r²SCAN predicts that CaThV2O8 (space group I-4m2, #119) has a cell volume per atom of 14.2 Å³ per atom.
r²SCAN gives Ta3Ni4Si4 (space group Immm, #71) a nearest-neighbour Ni–Si distance of 2.24 Å and a nearest-neighbour Ta–Si distance of 2.64 Å.
r²SCAN gives IrAl3 (space group P63/mmc) a bare Drude plasma energy of 3.43 eV, a lowest unscreened intraband plasma energy over electric-field directions of 3.34 eV, a first (lowest) plasmon energy of 19.53 eV, an opaque-surface solar absorptance α_sol of 62 %, a visible light transmission (VLT) through a 10 nm film of 37 % and a width of the energy range where the principal components of Re ε differ in sign of 0.00 eV.
r²SCAN predicts that Tm5NiPb3 (space group P63/mcm, #193) (remark: 4f levels left out) has a theoretical E_gap with SO coupling of 0.00 eV.
r²SCAN gives YCuIn4 (space group Cmcm) a maximum ρλ over the transport axes of 19.2 ×10⁻¹⁶ Ω m².
r²SCAN predicts that Na3Pd3In2 (space group P-62m) has an ε2^inter(3 eV) of 8.2 and an ε2^inter(5 eV) of 3.7.
r²SCAN gives MgIn2Ga6 (space group P6/mmm, #191) a 450 nm reflectance of 76 %, a 550 nm reflectance of 72 %, a 633 nm reflectance of 75 % and a 650 nm reflectance of 74 %.
r²SCAN predicts that Hf3Ti (space group Pmm2, #25) has a real part of the dielectric function at 633 nm of 3.1 and an imaginary permittivity ε″ at 633 nm of 30.
r²SCAN predicts that Mg4IrPd3 (space group P4/mmm, #123) has an Ir-5d N(EF) per eV per Ir atom of 0.20 and a Pd-4d N(EF) per eV per Pd atom of 0.13.
r2SCAN+U predicts that NiRhNbO6 (space group P42nm, #102) has a highest spin moment in any atom-centred sphere of 1.60 μ_B and an energy of the lowest competing magnetic order relative to the lowest altermagnetic order of -43 meV per magnetic atom.
HSE06 predicts that Ba3BiAs (space group Cmmm, #65) has a theoretical band gap Eg of 0.12 eV.
r²SCAN predicts that Sc2MnInC (space group P4/mmm, #123) has an ε2^inter(3 eV) of 15 and an ε2^inter(5 eV) of 7.3.
r2SCAN+rVV10 shifted to the HSE06 gap predicts that GdOBr (gadolinium oxide bromide) (space group P4/nmm, #129) has a RI (long-wavelength limit) of 2.00, an optical dielectric constant of 3.99, a refractive index n (λ = 589 nm) of 2.03, an optical anisotropy Δn in the long-wavelength limit of 0.080, a birefringence at 589 nm of 0.084 and a Vd of 41.
HSE06 + SOC predicts that Hg2Ge2AsP3 (space group C2) has an effective mass of holes mh along the highest-mass direction of 0.46 mₑ, a hole DOS mass mdh of 0.25 mₑ and an effective density of states for holes at T = 300 K of 3.1e+18 cm⁻³.
r²SCAN gives dolomite-type CaSn(BO3)2 a mean Ca Bader volume of 11.9 Å^3, a mean Sn Bader volume of 9.6 Å^3, a mean B Bader volume of 1.5 Å^3 and a mean O Bader volume of 14.3 Å^3.
r²SCAN gives Na3Y2NpS6 (space group C2/m, #12) an electron DOS effective mass of 1.3 mₑ, an effective density of states in the conduction band at 300 K of 3.8e+19 cm⁻³, a gap to the next-higher conduction band in the same spin channel of 0.02 eV, a mh* of 33 mₑ, a hole DOS mass mdh of 11 mₑ and an effective density of states for holes at T = 300 K of 8.7e+20 cm⁻³.